Formula & Case & Theory & Remark & Charge-state transition level (0/-1) referenced to the VBM [eV] & Charge-state transition level (0/-1) under the CBM [eV] & Charge-state transition level (-1/-2) referenced to the VBM [eV] & Charge-state transition level (-1/-2) under the CBM [eV] \\
\hline
monoclinic hafnium(IV) oxide & Hf-site Fe & DD-RSH-CAM & less sure for a partly filled d or f shell; this method missed its lab check & 1.52 & 5.32 & 4.58 & 2.27 \\